First-principles data

compound & symmetry & system & functional & remark & result \\
\hline
cubic Li2ZnTi3O8 & No. 198 & biaxially strained by -1.6% in the (001) plane & DFT-r2SCAN & - & wavenumber of the lowest-lying optical phonon at the Brillouin zone centre (negative if imaginary) 98.36 1/cm; direction-averaged optical dielectric constant 4.611; isotropically averaged refractive index n(λ → ∞) 2.147 \\
rhombohedral PtCuSn6 & No. 148 & - & PET-OMAD-S (machine-learned potential) & - & wavenumber of the lowest-lying optical phonon at the Brillouin zone centre (negative if imaginary) 47.65 1/cm \\
cubic KLaTi2O6 & No. 225 & - & MACE-MPA-0 (machine-learned potential) & - & wavenumber of the lowest-lying optical phonon at the Brillouin zone centre (negative if imaginary) -159.2 1/cm \\
Ba2TiPbO6 & P4/mmm & - & MACE-MPA-0 (machine-learned potential) & - & wavenumber of the lowest-lying optical phonon at the Brillouin zone centre (negative if imaginary) -303.0 1/cm \\
tetragonal Ca5Tl4Sn & No. 123 & - & MACE-MPA-0 (machine-learned potential) & - & wavenumber of the lowest-lying optical phonon at the Brillouin zone centre (negative if imaginary) 29.46 1/cm \\
tetragonal K2Na2PoSe & No. 129 & - & DFT (LDA) & - & wavenumber of the lowest-lying optical phonon at the Brillouin zone centre (negative if imaginary) 26.22 1/cm \\
Hg3STe2 & Imm2 & - & Stillinger-Weber (force field) & - & wavenumber of the lowest-lying optical phonon at the Brillouin zone centre (negative if imaginary) 46.94 1/cm \\
InGa3As3Sb & P3m1 & - & PET-OMAD-S (machine-learned potential) & - & wavenumber of the lowest-lying optical phonon at the Brillouin zone centre (negative if imaginary) 36.26 1/cm \\
tetragonal CrFe2Pt & No. 119 & - & DFT (LDA) & doubtful & wavenumber of the lowest-lying optical phonon at the Brillouin zone centre (negative if imaginary) 128.7 1/cm \\
orthorhombic TiMnIr & No. 74 & - & PET-OMat-S (machine-learned potential) & - & wavenumber of the lowest-lying optical phonon at the Brillouin zone centre (negative if imaginary) 25.11 1/cm \\
tetragonal Sc3ZrAu2 & No. 123 & - & DFT-PBEsol & - & wavenumber of the lowest-lying optical phonon at the Brillouin zone centre (negative if imaginary) 56.81 1/cm \\
BaAl4S7 & C2/c & - & MACE-MPA-0 (machine-learned potential) & - & wavenumber of the lowest-lying optical phonon at the Brillouin zone centre (negative if imaginary) 34.97 1/cm \\
NiRuGe2 & P21/m & - & DFT-PBEsol & - & wavenumber of the lowest-lying optical phonon at the Brillouin zone centre (negative if imaginary) 102.5 1/cm \\
triclinic C10H4Cl5NO2S & No. 2 & - & HSE06+D3(BJ) & - & wavenumber of the lowest-lying optical phonon at the Brillouin zone centre (negative if imaginary) 28.87 1/cm \\
Al3Te2Se2 & C2/m & - & DFT-PBEsol & - & wavenumber of the lowest-lying optical phonon at the Brillouin zone centre (negative if imaginary) 43.60 1/cm \\
monoclinic CsKLiSb & No. 11 & - & PET-MAD-S 1.6+D3(BJ) (machine-learned potential) & - & wavenumber of the lowest-lying optical phonon at the Brillouin zone centre (negative if imaginary) 44.31 1/cm \\
cubic Sr2CuSb & No. 225 & - & PET-OMat-S (machine-learned potential) & - & wavenumber of the lowest-lying optical phonon at the Brillouin zone centre (negative if imaginary) 63.06 1/cm \\
monoclinic CaMgSc8Cd2Zn4 & No. 10 & - & MACE-MPA-0 (machine-learned potential) & - & wavenumber of the lowest-lying optical phonon at the Brillouin zone centre (negative if imaginary) 33.73 1/cm \\
tetragonal W4Fe & No. 87 & - & MACE-MPA-0 (machine-learned potential) & - & wavenumber of the lowest-lying optical phonon at the Brillouin zone centre (negative if imaginary) 112.5 1/cm \\
orthorhombic FeCo10Ni & No. 25 & - & DFT-PBEsol & - & wavenumber of the lowest-lying optical phonon at the Brillouin zone centre (negative if imaginary) 76.74 1/cm \\
AgCuHgSnS4 & I-4 & - & PET-OMAD-S (machine-learned potential) & - & wavenumber of the lowest-lying optical phonon at the Brillouin zone centre (negative if imaginary) 28.97 1/cm \\
trigonal ordered Ga0.5Al0.5P & No. 156 & biaxially strained by +2% in the (0001) plane & DFT-PBEsol & - & wavenumber of the lowest-lying optical phonon at the Brillouin zone centre (negative if imaginary) 87.30 1/cm \\
WCu7 & Fm-3m & - & DFT-PBEsol & - & wavenumber of the lowest-lying optical phonon at the Brillouin zone centre (negative if imaginary) 71.07 1/cm \\
trigonal Ga2Sb2NP3 & No. 156 & - & PET-OMat-S (machine-learned potential) & - & wavenumber of the lowest-lying optical phonon at the Brillouin zone centre (negative if imaginary) -25.82 1/cm \\
orthorhombic Ca4GaTaO8 & No. 65 & - & MACE-MPA-0 (machine-learned potential) & - & wavenumber of the lowest-lying optical phonon at the Brillouin zone centre (negative if imaginary) -165.2 1/cm \\
trigonal Li2Ta2SeTe3 & No. 156 & - & MACE-MPA-0 (machine-learned potential) & - & wavenumber of the lowest-lying optical phonon at the Brillouin zone centre (negative if imaginary) 31.40 1/cm \\
orthorhombic CSe2 & No. 62 & - & DFT (LDA) & - & wavenumber of the lowest-lying optical phonon at the Brillouin zone centre (negative if imaginary) 17.19 1/cm \\
TaNbPd3 & P4mm & - & PET-OMat-S (machine-learned potential) & - & wavenumber of the lowest-lying optical phonon at the Brillouin zone centre (negative if imaginary) 56.09 1/cm \\
tetragonal Rb2FeBr5 & No. 107 & - & PET-OMat-S (machine-learned potential) & not the ground state & wavenumber of the lowest-lying optical phonon at the Brillouin zone centre (negative if imaginary) 12.68 1/cm \\
orthorhombic ordered HfBr2.5Cl0.5 & No. 38 & - & rVV10 & - & wavenumber of the lowest-lying optical phonon at the Brillouin zone centre (negative if imaginary) 53.13 1/cm \\
InScTl2Se4 & P2/m & - & PET-OMat-S (machine-learned potential) & - & wavenumber of the lowest-lying optical phonon at the Brillouin zone centre (negative if imaginary) 30.86 1/cm \\
K2PdH3Cl & Amm2 & - & PET-MAD-S 1.6 (machine-learned potential) & - & wavenumber of the lowest-lying optical phonon at the Brillouin zone centre (negative if imaginary) 88.00 1/cm \\